Calculated properties

Calculations on HgS4Sn3 (#215) with GGA-PBEsol (remark: doubtful: the cell is unstable against strain in DFT) yield an elastic constant C11 of 40.99 GPa, an elastic constant C12 of 44.22 GPa and an elastic constant C44 of -40.68 GPa.
Calculations on TiBi2FeO6 (R3) with r2SCAN meta-GGA yield an elastic constant C11 of -122.4 GPa, an elastic constant C12 of 431.7 GPa, an elastic constant C13 of 34.86 GPa, an elastic constant C33 of 109.1 GPa, an elastic constant C44 of -567.2 GPa and a largest spin moment on one atom of 3.495 μB.
With vdW-DF-cx, we obtain for Cl3Rb (#166) an elastic constant C11 of 10.60 GPa, an elastic constant C12 of 9.77 GPa, an elastic constant C13 of 9.49 GPa, an elastic constant C33 of 15.89 GPa and an elastic constant C44 of -1.53 GPa.
With r2SCAN meta-GGA, we obtain for ZrIr3Ga2 (P4/mmm) (at 5 GPa) (remark: doubtful) an elastic constant C11 of 402.4 GPa and an elastic constant C12 of 158.7 GPa.
With r2SCAN meta-GGA, we obtain for F6InIr (#166) an elastic constant C11 of 9.56 GPa, an elastic constant C12 of 3.56 GPa, an elastic constant C13 of 11.42 GPa, an elastic constant C33 of 192.2 GPa and an elastic constant C44 of 4.76 GPa.
Calculations on La2OS2 (#129) with MACE-MPA-0+D3(BJ) (machine-learned potential) (remark: doubtful: the cell is unstable against strain in DFT) yield an elastic constant C11 of 128.2 GPa, an elastic constant C12 of 48.45 GPa, an elastic constant C13 of 44.54 GPa, an elastic constant C33 of 95.01 GPa and an elastic constant C44 of -5.03 GPa.
Calculations on AsBiS4 (#82) with GGA-PBEsol (remark: doubtful: the cell is unstable against strain in DFT) yield an elastic constant C11 of 50.00 GPa, an elastic constant C12 of 36.39 GPa, an elastic constant C13 of 18.87 GPa, an elastic constant C33 of 23.10 GPa, an elastic constant C44 of 8.29 GPa and a shear modulus (Hill average) of 9.47 GPa.
With GGA-PBEsol, we obtain for Pd3Sn (#225) (remark: doubtful: the cell is unstable against strain in DFT) an elastic constant C11 of 165.8 GPa, an elastic constant C12 of 186.4 GPa and an elastic constant C44 of 88.80 GPa.
With PET-OMat-S (machine-learned potential), we obtain for Au3InBi (P3m1) an elastic constant C11 of 73.61 GPa, an elastic constant C12 of 73.42 GPa, an elastic constant C13 of 50.09 GPa, an elastic constant C33 of 68.00 GPa and an elastic constant C44 of 6.02 GPa.
With PET-OMat-S (machine-learned potential), we obtain for Ga5N2Sb3 (#160) an elastic constant C11 of 26.09 GPa, an elastic constant C12 of 66.60 GPa, an elastic constant C13 of 47.68 GPa, an elastic constant C33 of 111.6 GPa and an elastic constant C44 of 22.40 GPa.
Calculations on CoFe7 (#225) with HSE06 hybrid DFT (remark: doubtful) yield an elastic constant C11 of -102.7 GPa, an elastic constant C12 of 292.7 GPa and an elastic constant C44 of -296.7 GPa.
With MACE-MPA-0 (machine-learned potential), we obtain for PtRhTiZn (#119) an elastic constant C11 of 279.9 GPa, an elastic constant C12 of 90.35 GPa, an elastic constant C13 of 161.5 GPa, an elastic constant C33 of 271.6 GPa, an elastic constant C44 of 78.13 GPa and a highest zone-centre vibration of the computed cell of 260.3 cm⁻¹.
Calculations on CoNi7 (#166) with SevenNet-0 (machine-learned potential) yield an elastic constant C11 of 324.4 GPa, an elastic constant C12 of 150.5 GPa, an elastic constant C13 of 92.24 GPa, an elastic constant C33 of 373.6 GPa and an elastic constant C44 of 29.21 GPa.
Calculations on LuN2 (#225) with PET-OMat-S (machine-learned potential) (remark: doubtful: the cell is unstable against strain in DFT) yield an elastic constant C11 of 69.46 GPa, an elastic constant C12 of 178.9 GPa and an elastic constant C44 of 56.15 GPa.
Calculations on NbAl4 (I4/m) with optB88-vdW (remark: doubtful: the cell is unstable against strain in DFT) yield an elastic constant C11 of 89.28 GPa, an elastic constant C12 of 136.9 GPa, an elastic constant C13 of 60.69 GPa, an elastic constant C33 of 162.7 GPa and an elastic constant C44 of 38.90 GPa.
With PET-OMAD-S (machine-learned potential), we obtain for MoSe4Sr (#141) an elastic constant C11 of 43.82 GPa, an elastic constant C12 of 7.90 GPa, an elastic constant C13 of 16.62 GPa, an elastic constant C33 of 69.04 GPa and an elastic constant C44 of 5.79 GPa.
Calculations on MnFeHfGe2 (I-4m2) with GGA-PBEsol yield an elastic constant C11 of 228.0 GPa, an elastic constant C12 of 148.5 GPa, an elastic constant C13 of 130.7 GPa, an elastic constant C33 of 241.8 GPa, an elastic constant C44 of 72.41 GPa and a Poisson's ratio (Hill average) of 0.331.
Calculations on α-CO (P213) with PBEsol+D3 yield an elastic constant C11 of -4.03 GPa, an elastic constant C12 of 7.05 GPa and an elastic constant C44 of 1.70 GPa. Measurements on it find a C11 of 2.41 GPa (α, 61 K, ultrasonic) and a C12 of 1.44 GPa (α, 61 K, ultrasonic).
With SevenNet-l3i5 (machine-learned potential), we obtain for PdUZn4 (#216) an elastic constant C11 of 75.08 GPa, an elastic constant C12 of 93.59 GPa and an elastic constant C44 of 0.11 GPa.
With GGA-PBEsol, we obtain for Na2PSe4Tl (#121) (remark: doubtful: the cell is unstable against strain in DFT) an elastic constant C11 of 43.48 GPa, an elastic constant C12 of 17.38 GPa, an elastic constant C13 of 13.79 GPa, an elastic constant C33 of 27.85 GPa and an elastic constant C44 of 0.83 GPa.
With GGA-PBEsol, we obtain for Na2SiTe4Zn (#82) (remark: doubtful: the cell is unstable against strain in DFT) an elastic constant C11 of 46.90 GPa, an elastic constant C12 of 21.74 GPa, an elastic constant C13 of 20.63 GPa, an elastic constant C33 of 18.07 GPa and an elastic constant C44 of 11.06 GPa.
Calculations on CoCuRhW (#216) with GGA-PBEsol (remark: doubtful: the cell is unstable against strain in DFT) yield an elastic constant C11 of 198.4 GPa, an elastic constant C12 of 287.8 GPa and an elastic constant C44 of 116.0 GPa.
With CHGNet 0.3.0 (machine-learned potential), we obtain for NiSn (#221) an elastic constant C11 of 81.59 GPa, an elastic constant C12 of 74.23 GPa, an elastic constant C13 of 75.96 GPa, an elastic constant C33 of 73.94 GPa and an elastic constant C44 of -20.27 GPa.
With GGA-PBEsol, we obtain for CaLa2O4 (#227) (constrained to the CaLu2O4 lattice) an elastic constant C11 of 190.0 GPa, an elastic constant C12 of 229.9 GPa and an elastic constant C44 of 12.07 GPa.
With SevenNet-l3i5 (machine-learned potential), we obtain for F6OsSr (#148) (constrained to the BaOsF6 lattice) (remark: doubtful: the cells may differ in a second way, such as a distortion that only some of them made, so their differences needn't come from the stated change) an elastic constant C11 of -4.72 GPa, an elastic constant C12 of 72.54 GPa, an elastic constant C13 of 32.31 GPa, an elastic constant C33 of 64.21 GPa and an elastic constant C44 of -20.69 GPa.
With PET-OMat-S (machine-learned potential), we obtain for Fe2Se3 (diiron triselenide) (#148) an elastic constant C11 of 70.59 GPa, an elastic constant C12 of 32.01 GPa, an elastic constant C13 of 27.74 GPa, an elastic constant C33 of 46.47 GPa and an elastic constant C44 of 1.18 GPa.
Calculations on VMn8 (I4/mmm) with PET-OMat-S (machine-learned potential) yield an elastic constant C11 of 125.6 GPa, an elastic constant C12 of 137.7 GPa, an elastic constant C13 of 106.9 GPa, an elastic constant C33 of 150.6 GPa and an elastic constant C44 of 110.0 GPa.
Calculations on Ge2Sb2Sr (#166) with MACE-MPA-0 (machine-learned potential) yield an elastic constant C11 of 58.36 GPa, an elastic constant C12 of 24.95 GPa, an elastic constant C13 of 23.62 GPa, an elastic constant C33 of 58.11 GPa and an elastic constant C44 of -10.70 GPa.
Calculations on Au5P2Y2 (#123) with PET-OMat-S (machine-learned potential) yield an elastic constant C11 of 110.0 GPa, an elastic constant C12 of 87.42 GPa, an elastic constant C13 of 93.93 GPa, an elastic constant C33 of 96.77 GPa and an elastic constant C44 of -18.00 GPa.
Calculations on Ca2N5Zr2 (#123) with MACE-MPA-0 (machine-learned potential) yield an elastic constant C11 of 131.2 GPa, an elastic constant C12 of 138.9 GPa, an elastic constant C13 of 90.00 GPa, an elastic constant C33 of 161.8 GPa and an elastic constant C44 of 32.52 GPa.
With PET-OMat-S (machine-learned potential), we obtain for BiV2F9 (P321) (remark: doubtful: it relaxed to a cell whose proportions differ from the given one's by over 8%) an elastic constant C11 of 17.47 GPa, an elastic constant C12 of -20.87 GPa, an elastic constant C13 of 7.12 GPa, an elastic constant C33 of 61.21 GPa and an elastic constant C44 of 38.12 GPa.
With PET-OMat-S (machine-learned potential), we obtain for RbSiTe2 (#140) an elastic constant C11 of 22.51 GPa, an elastic constant C12 of 10.99 GPa, an elastic constant C13 of 9.28 GPa, an elastic constant C33 of 54.97 GPa and an elastic constant C44 of 5.25 GPa.